{"formula": "A-La2O3", "case": "substitutional Sn impurity at the La site, net magnetization 1 μB (q = -2), 0 μB (q = -3)", "xc": "DD-r²SCAN", "remark": "one charge is never the lowest (negative U); the same atoms are lower as another defect; such values missed their lab check", "vertical emission energy for recombination of a conduction band electron with the defect in charge state -2 [eV]": 0.25, "Franck-Condon photoionization energy for electron release from charge -3 [eV]": 2.21}
{"formula": "clean Ge(001)-(2×1)", "case": "reaction InCl3(g) → InCl2* + Cl* (dissociative adsorption; the two halves go to neighbouring atoms of two dimers in one row) at whichever two nearby dimer atoms give the lowest path (bare Ge and bare Ge), slab model with a 2.56 nm² lateral cell", "xc": "HSE06-D3(BJ)//r²SCAN+rVV10", "remark": "r2SCAN+rVV10 missed its lab check on barriers; a lower path may exist; a state with two lone dangling bonds may have a lower, spin-polarized form; the saddle may be that of another motion", "Ea (relative to the adsorbed state) [eV]": 0.47, "TS energy vs. separated reactants [eV]": -2.36}
{"formula": "the reaction Ru(dmpd)2* → Ru(dmpd)* + dmpd* on Ru(0001) precovered with 7.5 O per nm²", "case": "1.59 nm² cell, dmpd: 2,4-dimethylpentadienyl", "xc": "harmonic transition-state theory on RPBE//rev-vdW-DF2", "remark": "the barrier may be far too high, as the path may not begin at the reactant's lowest pose; any barrier to entering the layer is left out; DFT didn't follow the whole path; the saddle is mainly another motion than the bond's breaking; may be too fast, as any rise to the separated fragments isn't counted", "decadic logarithm of the reactive sticking coefficient at 300 °C in the absence of blocking by the layer": -28.8}
{"formula": "reaction MoH2(Cp)* → MoH2* + (Cp)* on Si-terminated Mo5Si3(110)", "xc": "harmonic transition-state theory on rev-vdW-DF2", "remark": "this method missed its lab check on barriers; the saddle has no imaginary mode on a rigid slab; the barrier may be far too high, as the path may not begin at the reactant's lowest pose", "lg(k_fwd/s⁻¹) at 200 °C": -12.5, "lg(k_fwd/s⁻¹) at 300 °C": -8.0, "lg(k_fwd/s⁻¹) at 400 °C": -4.9, "log10 of the reverse rate coefficient in s⁻¹ per surface site at 300 °C, for unit coverages of the reacting species": 10.9}
{"formula": "Te_Cu at the fcc Cu Σ9 (221)[1-10] symmetric tilt grain boundary", "case": "one tellurium atom for every 0.39 nm² of grain boundary, elongated normal to it at 0 K with transverse dimensions constrained, 80-site bicrystal of least width 5.1 Å, boundaries separated by 12 Å, strain based on the clean bicrystal's length, positive values tensile", "xc": "DFT (PBEsol)", "normal traction at 0% strain [GPa]": -6.1, "normal traction at 3% strain [GPa]": 0.5, "normal traction at 6% strain [GPa]": 5.7, "normal traction at 9% strain [GPa]": 9.7}
{"formula": "gaseous RhCp(py)", "case": "name: (cyclopentadienyl)(pyridine)rhodium", "xc": "G0W0@ωB97X-D3(BJ)//ωB97X-D3(BJ)", "remark": "not checked against measurements", "electron binding energy of occupied level 25, numbered downward from the highest with degenerate levels taken together [eV]": 28.3}
{"formula": "wurtzite AlN", "sg": "P63mc", "case": "Mg on Al's site next to Y on Al's site, charge +1, spin 1, about C1 symmetry, nucleus: Al with 4 N at 1.85 to 1.91 Å, 1.91 Å from the atom with the most spin", "xc": "r²SCAN on HSE06 geometries", "remark": "the isotropic part lacks core polarization", "isotropic ²⁷Al HFCC [MHz]": -12.2, "²⁷Al dipolar hyperfine coupling b (A∥ = a_iso + 2b) [MHz]": 0.64}
{"formula": "Si-N bond scission by aqueous HF in SiF3-N(SiH3)2 (a model cluster for Si3N4)", "case": "1 M etchant, 4 more waters treated explicitly, associative channel", "xc": "r²SCAN-D4/SMD//B3LYP-D4", "remark": "this method missed its lab check; rough, as its top isn't a saddle; ωB97M-V's Si-N barriers are far below those from measured etch rates", "free energy of activation ΔG_act (25 °C, max. rise from reactants or any prior minimum) [kJ/mol]": 32.4, "base-10 logarithm of the per-bond Eyring rate in s⁻¹ at 25 °C and an etchant concentration of 1 mol L⁻¹": 7.1}
{"formula": "α-PdCl2 (110) surface", "case": "reaction Pd* + 2 Cl* + 2 H2(g) → Pd vacancy + PdH2(g) + 2 HCl(g) at a top Pd atom (originally bonded to 4 Cl), periodic surface cell, 1.55 nm² in area", "xc": "HSE06-D3(BJ)//r²SCAN+rVV10", "remark": "r2SCAN+rVV10 missed its lab check on which materials etch", "total reaction energy per atom removed [eV]": 5.71}
{"formula": "α-cristobalite SiO2(101) with 4.9 F per nm², then modified (O replaced by 2 F: 0.6 per nm²)", "case": "recoil ejection of SiF2 from the surface, outward momentum normal to the surface imparted to the entire SiF2 moiety, attached via 2 Si–O bonds with its Si lying 1.00 Å beneath the topmost atom, 1.63 nm² simulation cell, 0 K", "xc": "r²SCAN+rVV10 on r²SCAN geometries", "remark": "not checked against measurements", "energy cost of removing a neutral SiF2 group with both fragment and surface held rigid [eV]": 10.75}
{"formula": "gas-phase protonolysis TS for TaF5 + CH3C(O)OH → Ta(CH3C(O)O)F4 + HF", "case": "on the S = 0 spin surface", "xc": "ωB97X-D3(BJ)", "incipient H–F bond distance [angstrom]": 0.98, "Mayer's bond order for the nascent hydrogen-fluorine bond": 0.82}
{"formula": "aqueous [Ce(C6H6O7)(H2O)6]⁺", "case": "capped square antiprismatic, doublet, ligand bound by 1 alcohol OH and 2 carboxyl O, protonated at carboxyl O and coordinated alcohol O; ligand, in any protonation state: citrate", "xc": "B3LYP-D4/C-PCM with 12 explicit outer waters", "average Ce–O(carboxyl) bond length [angstrom]": 2.463, "⟨r(Ce–OH_alcohol)⟩ [angstrom]": 2.688, "mean Ce–O(H2O) bond length [angstrom]": 2.631, "count of donated hydrogen bonds to outer-sphere water": 10, "number of H-bonds accepted from outer-shell waters": 6}
{"formula": "AlInP2", "sg": "P-4m2, #115", "case": "Li in an interstitial position, at the chemical-potential limit giving the lowest formation energy, Δμ(Li) = -0.98 eV (elemental reference)", "xc": "r²SCAN with HSE06 band edges + a hydrogenic model with r²SCAN's band mass", "remark": "a lower state may be missing; not checked against measurements", "formation energy at the VBM for charge state 0 [eV]": 1.52}
{"formula": "gas-phase ligand exchange between IrCl3 and SiH(CH3)3 to form IrHCl2 and SiCl(CH3)3", "xc": "PBE0-D3(BJ)//ωB97X-D3(BJ)", "remark": "not checked against measurements; strong spin-orbit coupling is left out", "H(products) − H(reactants) at 298 K [kJ/mol]": -136.4}
{"formula": "Al3InAs4", "sg": "P-43m, #215", "case": "substitutional La impurity at the Al site, ordered alloy", "xc": "r2SCAN meta-GGA", "net atomic charge of La from Bader analysis, defect charge state 0 [e]": 1.67}
{"formula": "gas-phase protolysis Al(CH3CH(CH3)O)(CH3)2 + CH3C(O)OH → Al(CH3C(O)O)(CH3)2 + CH3CH(CH3)OH", "xc": "ωB97X-D3(BJ)", "internuclear separation of the reacting Al–O bond in the first reactant [angstrom]": 1.70, "Al–O Mayer bond order in the first reactant (reacting bond)": 1.14, "Hirshfeld atomic charge on aluminum in reactant 1 [e]": 0.61, "second reactant's reacting H–O bond length [angstrom]": 0.97, "H-O Mayer BO (reacting bond, reactant 2)": 0.95}
{"formula": "a-HfO2/a-In2O3 interface with a nearby oxygen vacancy", "case": "interface 1, depth 5.0 Å into a-In2O3, 4 indium neighbors", "xc": "HSE06 hybrid DFT", "remark": "one site in one model", "net spin magnetic moment in charge state 0 [μ_B]": 0.00, "d_min(In–In) across the vacancy, q = 0 [angstrom]": 3.05}
{"formula": "HfSiO4", "sg": "I41/amd, #141", "case": "substitutional Cu impurity at the Hf site, net magnetization 2 μB (q = -1), 1 μB (q = -2)", "xc": "DD-r²SCAN", "remark": "such values missed their lab check", "Franck–Condon shift dFC in charge state -1, from the geometry of charge state -2 [eV]": 1.22, "Huang-Rhys parameter for charge state -1, from the relaxed geometry of charge state -2": 27, "effective phonon frequency ħΩ for charge state -1 in the -1/-2 configuration coordinate diagram [meV]": 38, "Franck–Condon shift dFC in charge state -2, from the geometry of charge state -1 [eV]": 1.26, "Huang-Rhys parameter for charge state -2, from the relaxed geometry of charge state -1": 41, "effective phonon frequency ħΩ for charge state -2 in the -1/-2 configuration coordinate diagram [meV]": 25}
{"formula": "the gas-phase dissociative ionization e⁻ + LaCl3(CO) → LaCl3 + CO⁺ + 2 e⁻", "xc": "ωB97M-V//ωB97X-D3(BJ)", "remark": "not checked against measurements", "Eth (thermochemical, 0 K) [eV]": 14.68}
{"formula": "cubic InP", "sg": "F-43m, #216", "case": "Sb in an interstitial position, in the energetically most favorable arrangement on its migration route", "xc": "r2SCAN meta-GGA", "remark": "a rival form or path lies close; this method missed its lab check", "minimum eigenvalue of the elastic dipole tensor P(q = +1), electron chemical potential at the VBM (positive for a defect that expands the host) [eV]": 9.2, "second-largest principal value of the elastic dipole tensor Pij at q = +1 with the Fermi level at the valence band edge (positive sign for expansion) [eV]": 15.9, "maximum eigenvalue of the elastic dipole tensor Pij for q = +1 and EF = E_VBM (positive = expansive) [eV]": 23.4}
{"formula": "gaseous CoEt(CO)3", "case": "name: tricarbonyl(ethyl)cobalt", "xc": "binary-encounter-Bethe (BEB) theory on G0W0 levels//ωB97X-D3(BJ)", "remark": "not checked against measurements", "Maxwellian-averaged ionization rate coefficient at an electron temperature of 2 eV [m³/s]": 5.5e-16, "Maxwellian-averaged ionization rate coefficient at an electron temperature of 3 eV [m³/s]": 3.6e-15, "Maxwellian-averaged ionization rate coefficient at an electron temperature of 5 eV [m³/s]": 2.1e-14, "Maxwellian-averaged ionization rate coefficient at an electron temperature of 10 eV [m³/s]": 1.1e-13}
{"formula": "interstitially incorporated Co in amorphous Na2Si2O5", "case": "charge: +2, configurational average over supercells", "xc": "r2SCAN meta-GGA", "remark": "a learned potential made the glass", "Bader charge of Co in the initial state of the migration [e]": 1.30, "total magnetic moment in the initial state of migration [μ_B]": 3, "dNN(Co) in the initial state of migration [angstrom]": 1.89, "network deformation energy of the glass in the initial configuration of the diffusion hop [eV]": 3.27}
{"formula": "a-InGaZnO (In:Ga:Zn = 1:4:1)", "case": "O atom (bonded to 3 Ga at 1.81 to 2.04 Å), melt-quench model no. 7, without defects", "xc": "r2SCAN meta-GGA", "remark": "such values missed their lab check; a learned potential made the glass", "¹⁷O quadrupole coupling C_Q (eQV_zz/h) [MHz]": -4.99, "quadrupole asymmetry parameter η": 0.89}
{"formula": "single Ag atom adsorbed on the bare (-111) surface of monoclinic HfO2", "xc": "transition-state theory on PBEsol with r²SCAN+rVV10's prefactor", "remark": "the same calculation in r2SCAN+rVV10 missed its lab check on barriers", "single-path hopping rate in the second most favorable direction at 25 °C [s⁻¹]": 2.7e+07, "single-path hopping rate in the second most favorable direction at 100 °C [s⁻¹]": 2.8e+08, "single-path hopping rate in the second most favorable direction at 250 °C [s⁻¹]": 4e+09, "single-path hopping rate in the second most favorable direction at 400 °C [s⁻¹]": 1.7e+10}